An N atom (in NH2; bonded to 2 H, and to 2 Ru of the surface; one of 2 alike) of the adsorbed product of the step N2H4 → NH2* + NH2* (N2H4 dissociates at its N-N bond) on bare Ru(0001) (coverage 0.99 per nm²) was studied in r2SCAN ΔSCF on r2SCAN+rVV10 geometries (remark: not checked against measurements; the product may have lower forms), where its core-level N 1s binding-energy shift (relative to N bonded to 2 H and N in gaseous N2H4, after adding the adsorbate-free surface's work function) equals -2.91 eV, its initial-state part of the N 1s shift (relative to N bonded to 2 H and N in gaseous N2H4, after adding the adsorbate-free surface's work function) equals 1.39 eV and its final-state (screening) part of the N 1s shift (relative to N bonded to 2 H and N in gaseous N2H4, after adding the adsorbate-free surface's work function) equals -4.30 eV. Ge on Al's site next to a vacancy of Al in wurtzite AlN (P63mc) (charge -2, atom: N with 1 Ge at 1.79 Å and 2 Al at 1.82 Å, 1.8 Å from the defect) was studied in r2SCAN ΔSCF (remark: such values missed their lab check), where its core-level N 1s binding-energy shift (relative to the perfect crystal) equals -1.55 eV, its initial-state part of the N 1s shift (relative to the perfect crystal) equals -1.39 eV and its final-state (screening) part of the N 1s shift (relative to the perfect crystal) equals -0.16 eV.